DFT results

When Cd2ZnBe7Te10 (space group No. 115) (temperature: 300) is calculated with r2SCAN+rVV10, the r2SCAN Boltzmann-transport lattice thermal conductivity κl along the best-conducting direction at 300 K is 10.58 W/m-K, the average lattice thermal conductivity κL at 300 K without isotope scattering (Boltzmann transport equation, r2SCAN) is 9.06 W/m-K, the four-phonon (4ph) share of scattering among the phonons responsible for heat transport at 300 K from the Peierls–Boltzmann equation in r2SCAN is 12.6 %, the phonon MFP at 50% of cumulative κL at 300 K from the Boltzmann transport equation with r2SCAN is 43.6 nm, the lattice contribution to the thermal conductivity along a at 300 K (Boltzmann transport, r2SCAN functional) is 10.58 W/m-K and the κ_lat,b (300 K, BTE, r2SCAN) is 10.58 W/m-K.
We ran HSEsol on LiAlTiO4 (space group No. 74) (remark: without LO-TO splitting) and found that its highest optical phonon frequency at Γ is 719 1/cm.